Calculated properties

formula & system & functional & remark & segregation energy at the most favorable segregation site, referenced to the lowest-energy bulk Ru site (negative means segregation is favorable) [eV] \\
\hline
Cl at a (11-23)[1-100] STGB in hcp Ru & areal solute density 1.21 atoms/nm² & RPBE & the same calculation in r2SCAN missed its lab check & -2.00 \\